Computed values

When hafnium zirconium carbide (Hf2ZrC2) (space group C2/m, no. 12) is calculated with RPBE, the ΔE_N (RPBE) is -3.26 eV.
When beta-tantalum oxynitride is calculated with r²SCAN, the depth of the hole polaron level is 0.72 eV and the self-trapping energy E_ST of a hole is 0.07 eV.
When TaAg24P7Se32 (space group Cm, no. 8) is calculated with r²SCANh, the V/N is 24.9 Å^3/atom.
When Ba2Cd2P2O11Te (space group P21/c, no. 14) is calculated with r²SCAN, the ΔE_f is -2.33 eV/atom.
When a neutral Ca vacancy in LiCaBr3 (space group P21/m) is calculated with r²SCAN+rVV10, the change in net magnetic moment per vacancy is 0.00 μ_B.
When a (10-2) slab of ZrGe11N16 (space group Pm, no. 6) is calculated with r²SCAN (remark: may be polar), the γ_surf is 1.53 J/m^2.
When a (081) slab of lanthanum tantalate (LaTaO4) (space group Cmc21, no. 36) is calculated with r²SCAN (remark: perhaps lowered by a distortion), the γ_surf is 1.04 J/m^2.
We ran r²SCAN+rVV10 on molybdenum rhodium phosphide (MoRhP) (space group Pnma, no. 62) and found that its ΔE_f is -0.66 eV/atom.